Calculated properties

1. Co in P63/mmc, free-standing 1.84 nm thick (11-20) film, 15 atomic layers: GGA-PBEsol relaxed interlayer spacing (layers 1 and 2 from the top) 1.097 Å, relaxed interlayer spacing (layers 2 and 3 from the top) 1.270 Å, relaxed interlayer spacing (layers 3 and 4 from the top) 1.227 Å
2. zirconium(III) nitride (ZrN) in Fm-3m, cubic, unsupported 2.98-nm-thick nanosheet with (100) faces, made, thickness of 13 atomic planes: r²SCAN relaxed interlayer spacing (layers 1 and 2 from the top) 2.261 Å, relaxed interlayer spacing (layers 2 and 3 from the top) 2.296 Å, relaxed interlayer spacing (layers 3 and 4 from the top) 2.289 Å
3. Al3Cu2 in P-3m1, trigonal, unsupported 2-nm-thick nanosheet with (0001) faces, made, 20 atomic planes, both surfaces ending in Al 0.95 Å above the adjacent Cu plane as cut: r²SCAN (remark: magnetic here, unlike the bulk, perhaps spuriously) relaxed interlayer spacing (layers 1 and 2 from the top) 0.909 Å, relaxed interlayer spacing (layers 2 and 3 from the top) 0.678 Å, relaxed interlayer spacing (layers 3 and 4 from the top) 0.984 Å